First-principles data

r2SCAN+rVV10 gives a top Zn atom (originally bonded to 4 F and 1 O) carrying 1 I (the surface has 1 F fewer) on fluorinated w-ZnO(101̄0) (11.9 F/nm²) (in-plane supercell area: 1.34 nm2) (remark: the surface is metastable, as it has a lower form) a Bader charge q of the zinc atom of 1.27 e, an outward displacement Δz of the zinc atom of 0.07 angstrom, a bond length from the Zn atom to its nearest bonded surface atom of 1.95 angstrom and a CN of Zn to the surface (remaining bonds, excluding ligands) of 3.

r2SCAN+rVV10 gives a top Zn atom (originally bonded to 4 Cl) carrying 2 CO on δ-ZnCl2(100) (1.82 nm² cell) (remark: a state may be metastable) a Bader charge q of the zinc atom of 1.24 e, a combined Bader charge of the ligands of 0.05 e, an outward displacement Δz of the zinc atom of 0.65 angstrom, a bond length from the Zn atom to its nearest bonded surface atom of 2.29 angstrom and a CN of Zn to the surface (remaining bonds, excluding ligands) of 3.

r2SCAN+rVV10 predicts that interstitial Zn in α-As2Te3 (space group C2/m) has a net atomic charge of Zn from Bader analysis, defect charge state +2 of 0.54 e and a net atomic charge of Zn from Bader analysis, defect charge state 0 of 0.51 e.

r2SCAN+rVV10 gives a Zn-on-W substitution in 2H-WSe₂ a net atomic charge of Zn from Bader analysis, defect charge state +1 of 0.79 e.